With hybrid DFT (HSE06), we obtain for interstitial H near the interface of ZrO2/SiO2 on Si(001) (2.4 Å into the amorphous ZrO2 from interface 2, the first interface of SiO2 with ZrO2, bonded to 1 O at charge +1, bonded to 2 Zr at charge -1) (remark: one site in one model; not converged with the cell's size; this method missed its lab check; includes rebonding) a configuration coordinate displacement ΔQ for the +1/-1 transition of 17.4 amu^½ Å.